Simulation summary

Within TM, Mg₂TeO₅ (C2/c) is found to have a computed largest gap near EF of 2.928 eV and a computed highest occupied to lowest unoccupied eigenvalue gap of 2.928 eV. Within MS-PBEl, Hf₃Ti₂N₅ (I4/mmm) is found to have a density of states within about 0.4 eV of the Fermi energy of 0.384 states/eV per atom. V substituting for Sn in D019 Ti3Sn (P63/mmc) (1 in 6) was studied in DFT-r2SCAN, where its substitution energy E_sub equals 1.8 eV. ScCuSe₂(100) surface (C2/m) (t_film = 12.5 Å) was studied in DFT-HSE06, where its computed smallest direct gap equals 1.612 eV. Pd₃Ag₄(100) surface (Immm) (t_film = 7.0 Å) was studied in DFT (LDA) (remark: doubtful: it includes the strain energy of another functional's geometry), where its surface energy σ equals 1.7 J/m^2. Mg₇InSn₂ (I4/mmm) was studied in DFT-HSE06, where its density of states within about 0.4 eV of the Fermi energy equals 0.209 states/eV per atom. Within DFT-r2SCAN, elpasolite Rb₂NaAlF₆ is found to have a computed largest gap near EF of 8.199 eV and a computed highest occupied to lowest unoccupied eigenvalue gap of 8.199 eV. Within PET-OMat-S (machine-learned potential), Hf₂FePtSb₂ (I4̄2d) (remark: without LO-TO splitting) is found to have a highest Γ-point phonon frequency of 248 cm-1. Within DFT-r2SCAN, ScHfSn(100) surface (P4/nmm) (t_film = 6.3 Å) is found to have a mean nearest-neighbour distance of 2.961 Å, a z_max − z_min of the slab's atomic positions of 4.304 Å and a minimum atomic pair distance r_min of 2.914 Å. KAuI₄(001) surface (P2₁/c) (t_film = 20.3 Å) was studied in DFT-HSE06, where its CBM depth below vacuum equals 4.8 eV. InAl₄N₂P₃ (R3m) was studied in DFT-HSE06, where its computed smallest direct gap equals 0.590 eV and its orientationally averaged effective hole mass (harmonic average) equals 0.349 m₀. A neutral Cd vacancy in a sheet of CdAt2 (36-atom cell) was studied in DFT-PBEsol (remark: doubtful), where its vacuum work function equals 5.8 eV.